Calculated properties

Task: estimate the r2SCAN+rVV10 result for the reaction O-H* + Ru(acac)3 → O-Ru(acac)2* + Hacac (Ru(acac)3 = tris(acetylacetonato)ruthenium) at a full inhibitor layer of bis(dimethylamino)dimethylsilane (bound by SiMe2(NMe2)2 + H* → SiC4H12N* + C2H7N; 2.1 per nm²), less one molecule per cell, on amorphous SiO2 with 4.1×10¹⁴ OH/cm² (1.45 nm² cell) (remark: one patch of a glass that a learned potential made; the reference layer relaxed to a lower form; the slab has a lower form).
Answer: TS H···O distance, shorter reacting contact 1.02 angstrom, longer of the two reacting H-O distances at the TS 1.44 angstrom, d(Ru–O)_TS, shortest of 3 reacting pairs 2.05 angstrom and largest of 3 reacting Ru–O interatomic distances at the saddle point 2.78 angstrom